When In2Cu2Se3S (C2) is calculated with HSE06 with spin-orbit coupling where it matters, at 300 K, the density-of-states mass of the holes in HSE06 is 0.90 mₑ.
We ran HSE06 with spin-orbit coupling where it matters, at 300 K on BeCu2SiTe4 (I-4) (carriers: holes) and found that its density-of-states mass of the holes in HSE06 is 0.37 mₑ.
When Al2SbAs (I-42d) is calculated with HSE06 with spin-orbit coupling where it matters, at 300 K, the density-of-states mass of the holes in HSE06 is 0.53 mₑ.
When Ag2SnTe2Se (Cmc21) is calculated with HSE06 with spin-orbit coupling where it matters, at 300 K, the density-of-states mass of the holes in HSE06 is 0.67 mₑ.
When chalcopyrite copper aluminum diselenide (I-42d) is calculated with HSE06 with spin-orbit coupling where it matters, at 300 K, the density-of-states mass of the holes in HSE06 is 0.76 mₑ.
When InZn2AgTe4 (I-42m) is calculated with HSE06 with spin-orbit coupling where it matters, at 300 K, the density-of-states mass of the holes in HSE06 is 0.39 mₑ.
When HgTl2SiSe4 (I-42m) is calculated with HSE06 with spin-orbit coupling where it matters, at 300 K, the density-of-states mass of the holes in HSE06 is 1.22 mₑ.
We ran HSE06 with spin-orbit coupling where it matters, at 300 K on chalcopyrite BeGeAs2 and found that its density-of-states mass of the holes in HSE06 is 0.40 mₑ.
We ran HSE06 with spin-orbit coupling where it matters, at 300 K on CdBaSiSe4 (Ama2) and found that its density-of-states mass of the holes in HSE06 is 1.07 mₑ.
When SnZnAg2TeS3 (Cm) is calculated with HSE06 with spin-orbit coupling where it matters, at 300 K, the density-of-states mass of the holes in HSE06 is 2.08 mₑ.
When chalcopyrite copper gallium sulfide is calculated with HSE06 with spin-orbit coupling where it matters, at 300 K, the density-of-states mass of the holes in HSE06 is 0.88 mₑ.
We ran HSE06 with spin-orbit coupling where it matters, at 300 K on ullmannite-type IrSbS and found that its density-of-states mass of the holes in HSE06 is 1.44 mₑ.
We ran HSE06 with spin-orbit coupling where it matters, at 300 K on SnCdAg2Se2S2 (Pc) (carriers: holes) and found that its density-of-states mass of the holes in HSE06 is 0.94 mₑ.
When AgInS2 (Pna21) is calculated with HSE06 with spin-orbit coupling where it matters, at 300 K, the density-of-states mass of the holes in HSE06 is 1.31 mₑ.
We ran HSE06 with spin-orbit coupling where it matters, at 300 K on CuLaBaSe3 (Pnma) and found that its density-of-states mass of the holes in HSE06 is 1.09 mₑ.
When α-Cu2BaSe2 is calculated with HSE06 with spin-orbit coupling where it matters, at 300 K, the density-of-states mass of the holes in HSE06 is 0.62 mₑ.
We ran HSE06 with spin-orbit coupling where it matters, at 300 K on CuAlSiSe4 (I-4) and found that its density-of-states mass of the holes in HSE06 is 2.45 mₑ.
When hexagonal GaInO3 is calculated with HSE06 with spin-orbit coupling where it matters, at 300 K, the density-of-states mass of the holes in HSE06 is 7.53 mₑ.
When ZnBa2Sb2 (Ibam) is calculated with HSE06 with spin-orbit coupling where it matters, at 300 K, the density-of-states mass of the holes in HSE06 is 0.65 mₑ.
When RhSbSe (P213) is calculated with HSE06 with spin-orbit coupling where it matters, at 300 K, the density-of-states mass of the holes in HSE06 is 1.15 mₑ.
We ran HSE06 with spin-orbit coupling where it matters, at 300 K on cation-ordered orthorhombic zinc titanium nitride and found that its density-of-states mass of the holes in HSE06 is 5.17 mₑ.
We ran HSE06 with spin-orbit coupling where it matters, at 300 K on DyAgTe2 (P-421m) (remark: without spin-orbit coupling) and found that its density-of-states mass of the holes in HSE06 is 0.42 mₑ.
We ran HSE06 with spin-orbit coupling where it matters, at 300 K on SnMg2GeP4 (I-4) and found that its density-of-states mass of the holes in HSE06 is 0.63 mₑ.
When InHgAsSe (R3m) is calculated with HSE06 with spin-orbit coupling where it matters, at 300 K, the density-of-states mass of the holes in HSE06 is 0.31 mₑ.
We ran HSE06 with spin-orbit coupling where it matters, at 300 K on Cd4ZnS5 (R3m) and found that its density-of-states mass of the holes in HSE06 is 1.21 mₑ.
When arsenopyrite-type RuSbTe is calculated with HSE06 with spin-orbit coupling where it matters, at 300 K, the density-of-states mass of the holes in HSE06 is 0.95 mₑ.
We ran HSE06 with spin-orbit coupling where it matters, at 300 K on rock salt strontium telluride (Fm-3m) and found that its density-of-states mass of the holes in HSE06 is 0.75 mₑ.
We ran HSE06 with spin-orbit coupling where it matters, at 300 K on Cu3SbTe3 (R-3) and found that its density-of-states mass of the holes in HSE06 is 1.55 mₑ.
We ran HSE06 with spin-orbit coupling where it matters, at 300 K on Ga2CuAsS2 (I-4m2) and found that its density-of-states mass of the holes in HSE06 is 0.76 mₑ.
We ran HSE06 with spin-orbit coupling where it matters, at 300 K on Cu2Al2TeS3 (C2) and found that its density-of-states mass of the holes in HSE06 is 1.07 mₑ.
When Cu2Ga2Te3S (C2) is calculated with HSE06 with spin-orbit coupling where it matters, at 300 K, the density-of-states mass of the holes in HSE06 is 0.54 mₑ.
We ran HSE06 with spin-orbit coupling where it matters, at 300 K on CuHgInTe3 (Cm) and found that its density-of-states mass of the holes in HSE06 is 0.36 mₑ.